Q: What does r²SCAN+rVV10 give for a surface O atom (bonded to Si, and to Hf of the adsorbate; 0.3 Å below the adsorbate-free surface's top heavy atom) beside the adsorbed product of the step O-HfCl3* + H2S → O-HfCl2(SH)* + HCl (earlier: HfCl4 binds at O-H and loses Cl as HCl) on α-cristobalite SiO2(101) with 4.9 single silanols per nm² (coverage 0.61 per nm²) (remark: the product may have lower forms)?
A: The length of the O–Si bond is 1.62 Å and the d(O–Hf_ads) is 1.92 Å.